First-principles data

formula & space group & functional & Hill-averaged shear modulus G$_H$ [GPa] & Young's modulus E in the Hill approximation [GPa] & Poisson's ratio ν$_H$ in the Hill approximation & longitudinal wave speed c$_L$ in a polycrystal [km/s] & polycrystalline transverse sound velocity [km/s] & Θ$_D$ (elastic) [K] \\
\hline
Pb4S3Se & P21/m & PET-OMat-S (machine-learned potential) & 25.13 & 64.36 & 0.280 & 3.315 & 1.831 & 200.5 \\